Calculated properties

Task: estimate the DFT-r2SCAN result for CsZnAcF6 [Imma].
Answer: mean Bader charge (Cs) 0.93 e, mean Bader charge (Zn) 1.51 e, mean Bader charge (Ac) 2.48 e and mean Bader charge (F) -0.82 e